Simulation summary

When SiC (4H, P63mc) is measured, the density is 3.2 g/cm³. When SiC (phase not stated) is measured, the cohesive energy is 1250 kJ/mol.
Q: What does DFT-PBE give for SiC (carborundum) (Aem2)?
A: The crystal density is 2.97 g/cc, the energy relative to the most stable decomposition products is 165 meV atom⁻¹ and the cohesive energy (E_coh) is 6.25 eV atom⁻¹.

Task: estimate the r2SCAN+rVV10 result for TlMgCl3 (thallium magnesium trichloride) (Pnma).
Answer: crystal density 4.59 g/cc, energy relative to the most stable decomposition products -19 meV atom⁻¹ and cohesive energy (E_coh) 3.47 eV atom⁻¹

Task: estimate the DFT (r2SCAN) result for Ag2KF7 (C2/c).
Answer: average volume per atom 15 Å³ per atom

Task: estimate the r2SCAN+rVV10 result for CuGeSiO5 (Imm2).
Answer: theoretical minimum direct band gap 1.96 eV

Task: estimate the DFT-PBE result for AlPtLaO (P4/nmm).
Answer: ΔEf -2.0 eV atom⁻¹

Q: What does r2SCAN+rVV10 give for sulphotsumoite (Bi3Te2S)?
A: The magnetic moment is 0.0 μB per atom.

Task: estimate the DFT (r2SCAN) result for ScCs3O3 (C2/m).
Answer: ΔEf -2.2 eV atom⁻¹

Task: estimate the r2SCAN+rVV10 result for Sc2BPS6 (R3).
Answer: crystal density 2.69 g/cc and cohesive energy (E_coh) 4.97 eV atom⁻¹

Task: estimate the DFT (r2SCAN) result for PuMn2Ge2 (I4/mmm).
Answer: magnetic moment 0.0 μB per atom

Q: What does DFT (r2SCAN) give for SnZnLa (P63/mmc)?
A: The magnetic moment is 0.0 μB per atom.

Task: estimate the DFT (r2SCAN) result for Ga5Ag8Mg3 (Cmmm).
Answer: magnetic moment 0.0 μB per atom

Task: estimate the r2SCAN+U+rVV10 result for AlMoSCl4 (P4/n).
Answer: magnetic moment 0.0 μB per atom

Task: estimate the DFT (r2SCAN) result for TiMnN2 (P63mc).
Answer: crystal density 5.10 g/cc, energy relative to the most stable decomposition products 49 meV atom⁻¹ and cohesive energy (E_coh) 5.59 eV atom⁻¹

Task: estimate the r2SCAN+rVV10 result for Co2Cs2O5 (Cmce).
Answer: crystal density 4.40 g/cc, energy relative to the most stable decomposition products 105 meV atom⁻¹ and cohesive energy (E_coh) 4.22 eV atom⁻¹

When EuOBr (P4/nmm) is measured, the density is 6.67 g/cm³.
Q: What does r2SCAN+rVV10 give for EuOBr (europium(III) oxybromide) (P4/nmm)?
A: The crystal density is 6.71 g/cc, the energy relative to the most stable decomposition products is -113 meV atom⁻¹, the cohesive energy (E_coh) is 4.99 eV atom⁻¹ and the DOS at the Fermi level is 0.25 per eV per atom.

Task: estimate the r2SCAN+D3 result for KSb4F13 (I4/m).
Answer: magnetic moment 0.0 μB per atom

Q: What does r2SCAN+U give for WCs2F6 (P-3m1) (remark: the magnetic order is undecided)?
A: The maximum on-site magnetic moment is 0.95 Bohr magnetons, the magnetisation μ0M is 0.14 T and the magnetic energy difference ΔE = E_other − EFM (lowest-energy other order) is 0.0 meV per magnetic atom.

Q: What does r2SCAN+rVV10 give for Bi2PdK2 (Cmmm)?
A: The magnetic moment is 0.0 μB per atom.

Task: estimate the r2SCAN with independent particles and HSE06's gap, at 589 nm result for LiKSi2O5 (P21) (gap: HSE06, wavelength: 589, thickness: 500).
Answer: real part of the refractive index at 589 nm (provided the direct gap exceeds the photon energy) 1.54 and birefringence at 589 nm (if below the direct band gap) 0.016

Task: estimate the DFT (r2SCAN) result for GaFe2CrGe2 (Cmmm).
Answer: ΔEf 0.0 eV atom⁻¹

Task: estimate the DFT (r2SCAN) result for AlLuCaO4 (C2/m).
Answer: ΔEf -3.5 eV atom⁻¹

Experiment gives Ni (Fm-3m) a saturation moment per atom of 0.6 μB (bulk).
Task: estimate the DFT-PBE result for Ni (Fm-3m).
Answer: magnetic moment 0.6 μB per atom

Q: What does DFT (r2SCAN) give for ScLiGe2O6 (Pmc21)?
A: The ΔEf is -2.4 eV atom⁻¹.

Task: estimate the hybrid DFT (HSE06) result for RbAl(SO4)2 (aluminum rubidium sulfate) (P-3m1).
Answer: theoretical minimum direct band gap 7.70 eV

Task: estimate the DFT (r2SCAN) result for AuFe2Cs2O3 (R32).
Answer: maximum on-site magnetic moment 3.27 Bohr magnetons, magnetisation μ0M 0.00 T and magnetic energy difference ΔE = E_other − EFM (lowest-energy other order) -354.8 meV per magnetic atom

When SeBr4 (phase not stated) is measured, the density is 3.97 g/cm³.
Q: What does r2SCAN+D4 give for SeBr4 (I-43m)?
A: The crystal density is 4.15 g/cc and the energy relative to the most stable decomposition products is -84 meV atom⁻¹.

Q: What does hybrid DFT (HSE06) give for CdYRbO3 (Cmcm)?
A: The theoretical minimum direct band gap is 3.63 eV.

Q: What does the RPA on formation and cohesion (on PBEsol's orbitals) give for CrLi4N3 (C2/m)?
A: The ΔEf^RPA is -0.64 eV atom⁻¹ and the cohesive energy in the random-phase approximation is 3.64 eV atom⁻¹.

Q: What does DFT (r2SCAN) give for ZnCdCa (P-6m2)?
A: The magnetic moment is 0.0 μB per atom.

Q: What does DFT-PBE give for TaZr2C3 (Immm)?
A: The average volume per atom is 12 Å³ per atom.

Q: What does hybrid DFT (HSE06) give for PaTlS3 (Fd-3m)?
A: The theoretical E_gap is 2.1 eV.

Q: What does r2SCAN+rVV10 give for CrMn3RbO8 (Cm)?
A: The compression modulus is 169 GPa.